| compound | symmetry | case | theory | remark | density of electronic states g(E) within roughly 0.2 eV on either side of the Fermi level [states/eV per atom] |
|---|---|---|---|---|---|
| tetragonal Nb₃Au(1 1 0) surface | P4/mmm | 4.8 Å slab | hybrid DFT (HSE06) | doubtful | 0.830 |
| η-AuSn₄(1 0 0) surface | Ccce | 6.6 Å slab | DFT-PBEsol | doubtful: the k-mesh, or the interpolation on it, may be too coarse | 0.377 |
| Ca₂Pd₂Bi | - | thin film exposing the (100) face, about 8 Å thick, orientation given in the ordered crystal's axes, with barium in place of the outermost calcium | DFT (LDA) | doubtful | 0.412 |
| tetragonal Ba₅AuAg₄ | P4/mmm | - | hybrid DFT (HSE06) | - | 0.773 |